DFT results

At the ωB97M-V/SMD//B3LYP-D4 level, the first transition state in the aqueous cleavage of the Si-H bond of Si(OH)3-H by HF2⁻ (3 further explicit waters, etchant at 1 mol/L, associative path; at this point: Si-F forms and H transfer) shows a Si-H Wiberg bond order (bond to the leaving group) of 0.82, an intrinsic atomic orbital charge on the central Si of 1.67 e, an intrinsic atomic orbital charge on the leaving H of -0.25 e and a Si-F Wiberg bond order (forming bond) of 0.22.

According to ωB97M-V/SMD//B3LYP-D4, Si(SiH<sub>3</sub>)<sub>2</sub>F-H (solvent: water) (initial state, bond at the dash not yet attacked) has a Si-H Wiberg bond order (bond to the leaving group) of 0.92, an intrinsic atomic orbital charge on the central Si of 0.74 e, an intrinsic atomic orbital charge on the leaving H of -0.14 e, a HOMO energy of -9.706 eV and a LUMO energy (may be a diffuse state) of 0.716 eV.

According to ωB97M-V/SMD//B3LYP-D4, Si(OSiH<sub>3</sub>)(SiH<sub>3</sub>)<sub>2</sub>-H (solvent: water) (initial state, bond at the dash not yet attacked) has a Si-H Wiberg bond order (bond to the leaving group) of 0.92, an intrinsic atomic orbital charge on the central Si of 0.69 e, an intrinsic atomic orbital charge on the leaving H of -0.14 e, a HOMO energy of -9.360 eV and a LUMO energy (may be a diffuse state) of 0.817 eV.

According to ωB97M-V/SMD//B3LYP-D4, the first transition state in the aqueous cleavage of the Si-H bond of Si(OSiH3)3-H (a cluster model of silicon's native oxide) by H2F3⁻ (3 further explicit waters, etchant at 1 mol/L, associative path; at this point: Si-F forms and 2 H transfers) has a Si-H Wiberg bond order (bond to the leaving group) of 0.83, an intrinsic atomic orbital charge on the central Si of 1.65 e, an intrinsic atomic orbital charge on the leaving H of -0.21 e and a Si-F Wiberg bond order (forming bond) of 0.10.

According to ωB97M-V/SMD//B3LYP-D4, the first intermediate in the aqueous cleavage of the Si-H bond of Si(SiH3)F2-H (a cluster model of silicon) by HF2⁻ (3 further explicit waters, etchant at 1 mol/L, associative path; at this point: adduct) has a Si-H Wiberg bond order (bond to the leaving group) of 0.87, an intrinsic atomic orbital charge on the central Si of 1.34 e and an intrinsic atomic orbital charge on the leaving H of -0.21 e.

At the ωB97M-V/SMD//B3LYP-D4 level, the second transition state in the aqueous oxidation of the Si-H bond of SiH(SiH3)2-H (a cluster model of silicon) by HO2⁻ (1 further explicit water, etchant at 1 mol/L, multistep oxidation; at this point: H-O forms, Si-H breaks and O-O breaks) (remark: probably too high, as this functional overestimates saddles with a long O-O bond) shows a Si-H Wiberg bond order (bond to the leaving group) of 0.50, an intrinsic atomic orbital charge on the central Si of 0.53 e and an intrinsic atomic orbital charge on the leaving H of -0.17 e.

According to ωB97M-V/SMD//B3LYP-D4, the intermediate in the aqueous cleavage of the Si-H bond of SiH(SiH3)2-H (a cluster model of silicon) by water (helped by HF) (3 further explicit waters, etchant at 1 mol/L, associative path; at this point: adduct) has a Si-H Wiberg bond order (bond to the leaving group) of 0.60, an intrinsic atomic orbital charge on the central Si of 0.46 e, an intrinsic atomic orbital charge on the leaving H of -0.30 e and a Si-O Wiberg bond order (new bond) of 0.38.

According to ωB97M-V/SMD//B3LYP-D4, the intermediate in the aqueous cleavage of the Si-H bond of Si(GeH3)(SiH3)(OH)-H (a cluster model of SiGe) by HF2⁻ (3 further explicit waters, etchant at 1 mol/L, associative path; at this point: adduct) has a Si-H Wiberg bond order (bond to the leaving group) of 0.90, an intrinsic atomic orbital charge on the central Si of 0.81 e, an intrinsic atomic orbital charge on the leaving H of -0.18 e and a Si-F Wiberg bond order (new bond) of 0.40.

At the ωB97M-V/SMD//B3LYP-D4 level, the second transition state in the aqueous cleavage of the Si-H bond of Si(SiH3)F2-H (a cluster model of silicon) by water (3 further explicit waters, in pure water, associative path; at this point: Si-H breaks and H transfer) shows a Si-H Wiberg bond order (bond to the leaving group) of 0.34, an intrinsic atomic orbital charge on the central Si of 1.50 e and an intrinsic atomic orbital charge on the leaving H of -0.27 e.

According to ωB97M-V/SMD//B3LYP-D4, the first transition state in the aqueous oxidation of the Si-H bond of Si(OSiH3)3-H (a cluster model of silicon's native oxide) by ClO⁻ (3 further explicit waters, etchant at 1 mol/L, multistep oxidation; at this point: Si-O forms) has a Si-H Wiberg bond order (bond to the leaving group) of 0.84, an intrinsic atomic orbital charge on the central Si of 1.64 e, an intrinsic atomic orbital charge on the leaving H of -0.20 e and a Si-O Wiberg bond order (forming bond) of 0.16.

According to ωB97M-V/SMD//B3LYP-D4, the intermediate in the aqueous oxidation of the Si-H bond of Si-H at a corner of a ten-atom cage cut from silicon and capped with H, as on a (111) face (a cluster model of silicon) by H2O2 (3 further explicit waters, etchant at 1 mol/L, multistep oxidation; at this point: adduct) has a Si-H Wiberg bond order (bond to the leaving group) of 0.89, an intrinsic atomic orbital charge on the central Si of 0.31 e, an intrinsic atomic orbital charge on the leaving H of -0.14 e and a Si-O Wiberg bond order (new bond) of 0.29.

According to ωB97M-V/SMD//B3LYP-D4, the second transition state in the aqueous cleavage of the Si-H bond of SiH(SiH3)2-H (a cluster model of silicon) by F⁻ with NH4⁺ (3 further explicit waters, etchant at 1 mol/L, its parts already together, associative path; at this point: Si-H breaks and H transfer) has a Si-H Wiberg bond order (bond to the leaving group) of 0.25, an intrinsic atomic orbital charge on the central Si of 0.59 e and an intrinsic atomic orbital charge on the leaving H of -0.23 e.